Calculated properties

SrCaO2 [I41/amd]
functional: DD-PBE0
calculated band gap: 6.04 eV